Crystal  Case  Functional  Remark  Result
an O vacancy with added NH near the interface of amorphous SiO2 on amorphous InGaZnO4  0.7 Å into the amorphous InGaZnO4 from interface 2  HISS  one site in one model; shallow levels aren't counted  thermodynamically stable charge state with EF at the valence band maximum of amorphous InGaZnO4 2 e; q(EF = E_CBM), a-InGaZnO4 0.00 e
tausonite (SrTiO3)  Zn on the Ti site  r²SCAN  -  dNN(Zn–O) at q = 0 1.99 Å; off-center distance of the Zn dopant, charge state 0 0.07 Å